Simulation summary

Within RPBE ΔSCF on r²SCAN+rVV10 geometries, a surface Cu atom (bonded to 2 H and 9 Cu; 0.1 Å above the adsorbate-free surface's top heavy atom) beside reacted GeH2 (split into Ge (on Cu) and 2 × H (on Cu)) on adsorbate-free Cu (111) facet (θ = 1.14 nm⁻²) (remark: its lab check passed, but had no case like this; other products may be lower) is found to have a core-level Cu 2p3/2 binding energy (from the Fermi level, calibrated to one measured line) of 932.86 eV and a core-level Cu 2p3/2 binding-energy shift (relative to the substrate's own line) of 0.05 eV.